| formula | space group | functional | result |
|---|---|---|---|
| NH₆VP₂O₆ | #36 | r2SCAN+U+rVV10 | avg. Bader vol. (N) 14.2 Å^3; avg. Bader vol. (H) 4.6 Å^3; avg. Bader vol. (V) 7.9 Å^3; avg. Bader vol. (P) 3.6 Å^3; avg. Bader vol. (O) 15.4 Å^3 |
| CH₇CuN₉ | #15 | r2SCAN+rVV10 | avg. Bader vol. (Cu) 9.8 Å^3; avg. Bader vol. (C) 7.0 Å^3; avg. Bader vol. (N) 13.1 Å^3; avg. Bader vol. (H) 3.5 Å^3 |
| Ca3HfPd4 | P4/mmm | r2SCAN | avg. Bader vol. (Ca) 13.7 Å^3; avg. Bader vol. (Hf) 14.2 Å^3; avg. Bader vol. (Pd) 27.8 Å^3 |
| SnGa₂Pd | #11 | r2SCAN | avg. Bader vol. (Pd) 19.5 Å^3; avg. Bader vol. (Ga) 16.7 Å^3; avg. Bader vol. (Sn) 21.6 Å^3 |
| MgCN₂ | #194 | r2SCAN | avg. Bader vol. (Mg) 5.0 Å^3; avg. Bader vol. (C) 6.0 Å^3; avg. Bader vol. (N) 16.2 Å^3 |
| ReCoRa₂O₆ | #225 | r2SCAN+U | avg. Bader vol. (Ra) 23.4 Å^3; avg. Bader vol. (Co) 9.6 Å^3; avg. Bader vol. (Re) 9.2 Å^3; avg. Bader vol. (O) 12.2 Å^3 |
| Ga₃MnLa | #119 | r2SCAN | avg. Bader vol. (La) 23.0 Å^3; avg. Bader vol. (Mn) 15.9 Å^3; avg. Bader vol. (Ga) 20.4 Å^3 |
| In₆Ni₄Sr | #121 | r2SCAN | avg. Bader vol. (Sr) 18.5 Å^3; avg. Bader vol. (Ni) 15.3 Å^3; avg. Bader vol. (In) 22.8 Å^3 |
| Cr₂MgF₁₂ | #2 | r2SCAN+U+rVV10 | avg. Bader vol. (Mg) 4.5 Å^3; avg. Bader vol. (Cr) 5.8 Å^3; avg. Bader vol. (F) 13.4 Å^3 |
| C₁₅H₁₀Cl₂N₄O₂ | #2 | r2SCAN+rVV10 | avg. Bader vol. (C) 9.1 Å^3; avg. Bader vol. (H) 6.3 Å^3; avg. Bader vol. (O) 14.0 Å^3; avg. Bader vol. (N) 15.9 Å^3; avg. Bader vol. (Cl) 30.7 Å^3 |
| In₄Mg₄La₅ | #87 | r2SCAN | avg. Bader vol. (La) 29.7 Å^3; avg. Bader vol. (Mg) 12.0 Å^3; avg. Bader vol. (In) 47.9 Å^3 |
| ordered Zr₄.₅Ti₀.₅In | #123 | r2SCAN | avg. Bader vol. (Zr) 21.2 Å^3; avg. Bader vol. (Ti) 17.8 Å^3; avg. Bader vol. (In) 28.9 Å^3 |
| CoNiSn6 | C2/m | r2SCAN | avg. Bader vol. (Co) 14.5 Å^3; avg. Bader vol. (Ni) 14.7 Å^3; avg. Bader vol. (Sn) 24.5 Å^3 |
| Sr2Pd3As5 | Ibam | r2SCAN | avg. Bader vol. (Sr) 18.5 Å^3; avg. Bader vol. (Pd) 20.0 Å^3; avg. Bader vol. (As) 21.8 Å^3 |
| RhFeF | #10 | r2SCAN | avg. Bader vol. (Fe) 10.0 Å^3; avg. Bader vol. (Rh) 16.3 Å^3; avg. Bader vol. (F) 10.6 Å^3 |
| ZnNi₃Mn₂ | #123 | r2SCAN | avg. Bader vol. (Mn) 11.0 Å^3; avg. Bader vol. (Ni) 13.1 Å^3; avg. Bader vol. (Zn) 11.5 Å^3 |